First-principles data

HSE06 gives Al at the Hf position (AlHf) in monoclinic HfO₂ in P2₁/c (net spin 2 μB at charge +1 and 1 μB at charge 0) (remark: the same atoms are lower as another defect; such energies were too low in their lab check) a vertical emission energy if radiative (electron capture at charge +1) of 4.06 eV.